Calculations on TiFeAs in P-62m with r²SCAN+DMFT at 600 K with no U on the anions and a fixed double counting yield a daylight transmittance of a metal's 10 nm film by DMFT of 26 %, a paramagnet's gap in DMFT's optics of 0.0 eV, a weight of the conductivity under 0.5 eV by DMFT, as a share of the bands' of 81 %, an absorption coefficient at 5000 nm by DMFT of 19.0 per μm, a reflectance at 5000 nm by DMFT of 77 % and a solar absorptance of a flat surface by DMFT of 43.9 %. With r²SCAN+DMFT at 600 K with a fixed double counting, we obtain for Mn3Co4Si in I4/mmm a daylight transmittance of a metal's 10 nm film by DMFT of 18 %, a paramagnet's gap in DMFT's optics of 0.0 eV, a weight of the conductivity under 0.5 eV by DMFT, as a share of the bands' of 39 %, an absorption coefficient at 5000 nm by DMFT of 22.4 per μm, a reflectance at 5000 nm by DMFT of 80 % and a solar absorptance of a flat surface by DMFT of 36.8 %.